Simulation summary

MnCu4S5 (I-4), +2% biaxial strain parallel to (001), zero out-of-plane strain by PBEsol+DMFT -> calculated band gap 0.0 eV
NiW8 (I4/mmm) by SG4 -> density of states within about 0.2 eV of the Fermi level 0.780 states/eV per atom
Pd2AgSn (P4/mmm) by DFT-HSE06 -> density of states within about 0.2 eV of the Fermi level 0.406 states/eV per atom, mean Fermi velocity 7.371 10⁵ m/s
Sc4Ir2Zn (R-3m) by PET-OMat-S (machine-learned potential) -> volume 19 Å³ per atom
Mg3CoAu2 (P4/mmm) by PET-OMat-S (machine-learned potential) -> volume 17 Å³ per atom
HfSn3S6Se2 (P3m1), -1.5% (10-10) biaxial strain by HSE06+D3 -> lattice constant c 24.36 Å, density 5.197 g/cm³, mean distance to the nearest neighbour 2.573 Å, shortest distance from Hf to its first shell of neighbours 2.536 Å, longest distance from Hf to its first shell of neighbours 2.552 Å, strain normal to the (10-10) plane 0.425 %
AlB2P2Sb (P3m1) by vdW-DF3-opt1 -> electron effective mass 0.38 electron masses
In5AlN6 (P3m1) by DFT-r2SCAN -> volume 15 Å³ per atom
C16H4I4N4 (P-1) by PET-OMAD-S+D3(BJ) (machine-learned potential) (remark: without LO-TO splitting) -> highest zone-center phonon 3076 cm⁻¹
YbCoIn2 (Cmcm) by DFT-HSE06 -> calculated band gap 0.0 eV
ordered W3Te0.5S1.5 (Amm2) by SCAN (remark: doubtful: it includes the strain energy of another functional's geometry) -> formation energy 0.1 eV per atom
C4HN5 (P21/c), +2.4% biaxial strain in the (010) plane, other dimensions held by r2SCAN+D3(BJ) -> mean distance to the nearest neighbour 1.196 Å, shortest distance from N to its first shell of neighbours 1.022 Å, longest distance from N to its first shell of neighbours 1.340 Å
LaNi2SiN (Cmcm) by DFT-PBEsol -> reflectance at 589 nm 50.91 %, refractive index at 589 nm 2.425, extinction coefficient at 589 nm 2.833, refractive index at 193 nm 1.958, extinction coefficient at 193 nm 1.523
BaBi2HfO6 (R3), using the SrBi2HfO6 cell parameters by DD-RSH-CAM -> calculated smallest direct gap 4.670 eV, median energy of the optical transitions 8.263 eV
MnZn4Sn (R3m), using the MnCu4Sn cell parameters by PBEsol+DMFT -> largest lasting moment of a d shell in the paramagnet 2.492 μB, largest instantaneous moment of a d shell 2.883 μB
RuRh2In3 (I4/mmm), I4/mmm chemical order, 56% hetero-pairs by HLE17 -> calculated band gap 0.0 eV
Sc2InSbO6 (R3), on the lattice of Sc2BiSbO6 by DFT-HSE06 -> calculated band gap 2.8 eV
ordered In0.875Al0.125Sb (Amm2), under uniaxial strain of -2% in the [010] direction by r2SCAN0 -> volume 33 Å³ per atom
Mo2NiPt (Pmm2), at p = 2 GPa by DFT-r2SCAN -> volume 14 Å³ per atom
Sc2MnNi2 (Immm) by MACE-MPA-0 (machine-learned potential) (remark: not the ground state) -> lowest optical phonon at the zone centre (negative if imaginary) 128.1 cm⁻¹
Mg2HfPb (P4/mmm), +6.75% shear deformation between [100] and [001] by DFT-r2SCAN -> mean distance to the nearest neighbour 3.037 Å, shortest distance from Mg to its first shell of neighbours 3.037 Å, longest distance from Mg to its first shell of neighbours 3.249 Å
Mo2TiVO8 (Cmmm) by DFT-PBEsol (remark: not the ground state; doubtful) -> formation energy -2.4 eV per atom
body-centered cubic columbium by DFT-HSE06 -> bulk modulus 184 GPa; vs measured: bulk modulus = 170.2 GPa (300 K)
Pt4MgGa5 (Cm) by r2SCAN+rVV10 -> density of states within about 0.2 eV of the Fermi level 0.242 states/eV per atom
CsNaMnH6 (F-43m) by MACE-MPA-0 (machine-learned potential) -> lowest optical phonon at the zone centre (negative if imaginary) -347.0 cm⁻¹
Hf4ZrN4 (I4/m) by DFT-r2SCAN -> lattice constant a 7.202 Å, lattice constant c 4.504 Å, density 12.24 g/cm³, mean distance to the nearest neighbour 2.217 Å
C4H6N6O3 (C2/c) by EV93 (remark: doubtful) -> hole mass (harmonic mean over directions) 4.332 m_e
UPdSb2 (P4/nmm), +1% (001) biaxial strain by HSE12s -> calculated band gap 0.0 eV
PtCo3Al4 (P4/mmm), under uniaxial strain of -0.75% in the [110] direction by DFT-PBEsol -> density of states within about 0.2 eV of the Fermi level 0.323 states/eV per atom, energy relative to the unstrained cell 0.523 meV/atom, uniaxial stress, positive in tension -1.959 GPa
Zr3Fe2Cu (Cmmm) by LDA (VWN) -> calculated band gap 0.0 eV
ZrTiSi (P4/nmm) by DFT-r2SCAN -> lattice constant a 3.827 Å, lattice constant c 7.334 Å, density 5.169 g/cm³, mean distance to the nearest neighbour 2.618 Å
Sc4Si2N (I4/mmm), using the Sc4Ge2N cell parameters by DFT-PBEsol -> density of states within about 0.2 eV of the Fermi level 0.854 states/eV per atom